CH2C(C)CCCH* on Ru(10-15) / r2SCAN+rVV10//rev-vdW-DF2 (remark: the same calculation in rev-vdW-DF2 missed its lab check) / reaction energy of formation from gaseous CH4 and gaseous H2: 6.43 eV
Cl interstitial in amorphous In-Ga-Zn-O (In:Ga:Zn = 10:1:1), where at charge -1 it settles as chloride, Cl forming a 2.37 Å bond to Zn and a 2.72 Å bond to In, Fermi level at the bottom of the conduction band, ½Cl2 as the reference state / HISS (remark: a learned potential made the glass; not checked against measurements; one site in one model) / ΔEf (charge -1): -1.67 eV
N dopant at the O site of amorphous In-Ga-O with cation ratio In:Ga = 1:2, n-type limit (EF at the CBM), chemical potentials set by ½N2 and ½O2, original first shell of the O site: Ga at 1.83 Å, In at 2.06 and 2.15 Å / HSE06 hybrid DFT (remark: a learned potential made the glass; not checked against measurements, and a related check on crystals missed; one site in one model) / ΔEf (charge +1): 4.86 eV / ΔEf (charge -1): 2.99 eV
HCOO adsorbed on Mo(110) with an F precoverage of 7.1 nm⁻², slab cell with a surface area of 1.12 nm² / optB88-vdW//rev-vdW-DF2 (remark: the same calculation in rev-vdW-DF2 missed its lab check on clean surfaces; the layer rearranges into a higher form than its reference, and a lower one may exist) / formation energy referenced to gas-phase H2O, CH4 and H2: 0.20 eV / change in adsorption energy relative to the clean surface (positive = weaker binding): 0.45 eV
O-site F dopant in amorphous InGaZnO (In/Ga/Zn = 1/1/2), O site coordinated by one Ga (1.90 Å), two Zn (2.08, 2.25 Å) and one In (2.09 Å) in the pristine host, Fermi level at CBM, relative to ½F2 and ½O2 / HISS (remark: a learned potential made the glass; not checked against measurements; one site in one model; includes a lasting rearrangement of the glass) / ΔEf (charge +1): -0.08 eV
c-C(CCH)CCHCHCH/Rh(211) / rev-vdW-DF2 (remark: this method missed its lab check) / reaction energy of formation from gaseous CH4 and gaseous H2: 6.43 eV
CH2 adsorbed on Si-terminated hexagonal MoSi2(10-11) / RPBE//rev-vdW-DF2 (remark: the same calculation in rev-vdW-DF2 missed its lab check) / reaction energy of formation from gaseous CH4 and gaseous H2: 0.69 eV
MoONCl3 adsorbed on the Mo/N-terminated (001) surface of β-Mo2N / RPBE//rev-vdW-DF2 (remark: the same calculation in rev-vdW-DF2 missed its lab check; some starts fell apart, so it may be short-lived) / ΔEf (vs. Mo(s), HCl(g), NH3(g), H2O(g), H2(g)): -2.78 eV
adsorbed cyclo-CCHCHCHCHCH on the Si-terminated (210) surface of TiSi (indexed with b < c < a) / rev-vdW-DF2 (remark: this method missed its lab check) / reaction energy of formation from gaseous CH4 and gaseous H2: 6.09 eV
O_i in a melt-quenched a-InGaZnO4 model, dT/dt = -270 K/ps during the quench, at a site where it rests at charge 0 as a peroxide ion, with O bonded to Ga at 1.90 Å, Ga at 2.04 Å, and O bonded to In at 2.31 Å, Zn at 2.31 Å, In at 2.63 Å, Fermi level at the conduction band minimum, against ½O2 / HISS (remark: a learned potential made the glass; not checked against measurements, and a related check on crystals missed; a single hole may be bound too weakly; one site in one model) / ΔEf (charge -1): 0.28 eV
CH3N(CH)CH3 on Al/Ni-terminated NiAl(110) / RPBE//rev-vdW-DF2 (remark: the same calculation in rev-vdW-DF2 missed its lab check) / formation energy referenced to gas-phase CH4, NH3 and H2: 4.48 eV
SiHOCH(CH2N(CH3)2)(CH3) adsorbed on Ni/Si-terminated NiSi(010) (axes b < a < c) / rev-vdW-DF2 (remark: this method missed its lab check) / formation energy against CH4(g), NH3(g), H2O(g), SiH4(g) and H2(g): 1.93 eV
Ti(NH2)Br2 adsorbed on N/Ti-terminated TiN(100) / RPBE//rev-vdW-DF2 (remark: the same calculation in rev-vdW-DF2 missed its lab check) / ΔE_form (ref. Ti(s), HBr(g), NH3(g), H2(g)): -3.92 eV
near-interface carbon interstitial in SiO2/4H-SiC(1-100), 0.2 Å into the 4H-SiC from interface 1, bonded to 1 C + 1 O at charge +2, bonded to 1 C + 1 O + 1 Si at charge -4, Fermi level at the VBM of 4H-SiC, against graphite / HSE06 hybrid DFT (remark: one site in one model; includes a wider rearrangement of the stack; probably a metastable form; its depth differs with its charge; not checked against measurements) / ΔEf, charge state +1: 1.14 eV
Co(CH2CHCH2)(CO)2(ads) on (Co,Si)-terminated CoSi(100) with CO(ads) already present at 3.8 nm⁻², slab cell with a surface area of 1.56 nm² / RPBE//rev-vdW-DF2 (remark: the same calculation in rev-vdW-DF2 missed its lab check on clean surfaces; an adsorbed state may be short-lived) / ΔE_form (ref. Co(s), CH4(g), H2O(g), H2(g)): 6.42 eV
CH3CH on Si-terminated TaSi2(10-12) / rev-vdW-DF2 (remark: this method missed its lab check) / reaction energy of formation from gaseous CH4 and gaseous H2: 1.19 eV